First-principles data

## tetragonal manganese aluminum telluride (MnAl2Te4) in I-4
a learned potential, Reuss's bound at 300 K, on a structure that the potential relaxed and DFT didn't results
Reuss bulk modulus at 300 K from a machine-learning interatomic potential: 32.6 GPa

## monoclinic magnesium manganese niobium oxide (Mg2MnNb2O8) in C2/c
HSE06 results
remark: without scattering by spins
300 K lattice thermal conductivity (LTC) along a from the Peierls–Boltzmann equation using HSE06: 3.61 W/mK
κ_lat along the b axis at 300 K from the phonon Boltzmann equation in HSE06: 3.82 W/mK
c-axis κ_l at T = 300 K obtained by solving the BTE at the HSE06 level: 5.53 W/mK
κ_L,avg (300 K, isotopically pure, BTE, HSE06): 4.33 W/mK
lattice thermal conductivity (LTC) along the highest-LTC direction, HSE06-BTE, 300 K: 5.60 W/mK

## Mn4SbTe4 in I-4, wavelength: 633, thickness: 10
r2SCAN, from the optical spectrum results
ħω_p (Drude): 1.58 eV

## monoclinic Ga8Te7Se5 in Pm
HSE06 results
theoretical minimum direct band gap: 1.93 eV

## monoclinic magnesium titanium oxide (Mg2Ti3O8) in C2/m
r2SCANh results
remark: without LO-TO splitting
highest-frequency Γ mode without LO–TO splitting: 722 cm-1

## LiY3MgAs4 in R3m
r2SCAN+rVV10 results
formation energy with respect to competing phases: 28 meV/atom

## rhombohedral gallium aluminum phosphide (GaAlP2) in R3m, temperature: 300
r2SCAN results
c-axis phonon thermal conductivity κ_ph at T = 300 K (Boltzmann transport equation, r²SCAN meta-GGA): 45.87 W/mK

## rhombohedral intermetallic Ti2Nb2In in R-3m
r2SCAN results
E_form: -0.07 eV/atom